Calculated properties

| formula | symmetry | case | theory | remark | result |
|---|---|---|---|---|---|
| orthorhombic NbWMo$_{2}$ | No. 65 | (010) surface plane, 4.5 Å film | GGA-PBE | - | density of states within about 0.2 eV of the Fermi energy 0.922 states/eV per atom |
| W2GeSi3 | Amm2 | - | GGA-PBEsol | - | density of states within about 0.2 eV of the Fermi energy 0.116 states/eV per atom |
| orthorhombic SnPb$_{2}$SiCGe$_{3}$ | No. 38 | (010) surface plane, 16.6 Å film | GGA-PBE | - | density of states within about 0.2 eV of the Fermi energy 0.295 states/eV per atom |
| orthorhombic CoFe | No. 65 | (100) surface plane, 5.6 Å film | GGA-PBEsol | - | density of states within about 0.2 eV of the Fermi energy 1.082 states/eV per atom; maximum site-projected spin moment 2.893 μ_B |
| monoclinic NiCu$_{4}$ | No. 12 | - | r2SCAN+rVV10 | - | density of states within about 0.2 eV of the Fermi energy 0.451 states/eV per atom |
| B1 LaAs | - | (001) surface plane, 9.2 Å film | GGA-PBEsol | doubtful | density of states within about 0.2 eV of the Fermi energy 0.053 states/eV per atom |
| FeB-type TiSi | No. 62 | (100) surface plane, 6.5 Å film | GGA-PBEsol | doubtful | density of states within about 0.2 eV of the Fermi energy 0.562 states/eV per atom |
| B20 PtGa | - | (001) surface plane, 9.9 Å film | GGA-PBE | - | density of states within about 0.2 eV of the Fermi energy 0.359 states/eV per atom |
| rhombohedral Ti$_{2}$CN | No. 166 | (11$\bar{2}$0) surface plane, 7.5 Å film | r2SCAN+D3(BJ)-ATM | - | density of states within about 0.2 eV of the Fermi energy 0.316 states/eV per atom |
| tetragonal NbWO$_{4}$ | No. 113 | (100) surface plane, 7.4 Å film | GGA-PBE | - | density of states within about 0.2 eV of the Fermi energy 0.148 states/eV per atom |
| monoclinic IrTe$_{2}$ | No. 12 | - | GGA-PBE | - | density of states within about 0.2 eV of the Fermi energy 0.194 states/eV per atom |
| orthorhombic WMo$_{3}$ | No. 65 | (010) surface plane, 4.4 Å film | GGA-PBEsol | doubtful | density of states within about 0.2 eV of the Fermi energy 1.058 states/eV per atom |
| Sn | - | (110)-oriented film, about 12 Å thick, with Si for the outermost Sn | GGA-PBEsol | - | density of states within about 0.2 eV of the Fermi energy 0.700 states/eV per atom |
| TiSi$_{2}$ | - | (100)-oriented film, about 7 Å thick, with Zr for the outermost Ti | GGA-PBE | - | density of states within about 0.2 eV of the Fermi energy 0.644 states/eV per atom |
| hexagonal ScCuSi | No. 189 | (10$\bar{1}$0) surface plane, 5.5 Å film | r2SCAN meta-GGA | - | density of states within about 0.2 eV of the Fermi energy 0.432 states/eV per atom |
| TiPdGe | P-62m | - | vdW-DF-cx | - | density of states within about 0.2 eV of the Fermi energy 0.465 states/eV per atom |